amorphous indium zinc oxide with an atomic In:Zn ratio of 5:1, O atom (bonded to 4 In; 3.10 Å from the defect) at interstitial H (charge -1; as a hydroxyl; nearest metals Zn at 2.2 Å, In at 2.3 Å, In at 2.6 Å, In at 2.8 Å and In at 3.4 Å) by HSE06 on r2SCAN geometries (remark: such values missed their lab check; a learned potential made the glass; it may ionize in a larger cell; metals trap two of the electrons, and in HSE06 such forms are almost never as stable as charge +1) -> C_Q(¹⁷O) 2.06 MHz